Calculated properties

CHNH/Mo(321) was studied in rev-vdW-DF2, where its smallest bond length between C of the adsorbate and Mo of the surface equals 2.16 Å, its smallest bond length between N of the adsorbate and Mo of the surface equals 2.17 Å, its r(C–H) within the adsorbate equals 1.10 Å, its r(C–N) within the adsorbate equals 1.42 Å and its r(N–H) within the adsorbate equals 1.03 Å.